1. AlTi2V2N3 (space group P63/mmc): DFT-r2SCAN heat of formation -1.43 eV atom⁻¹
2. Ca2PdO4 (space group No. 139): DFT-r2SCAN heat of formation -1.98 eV atom⁻¹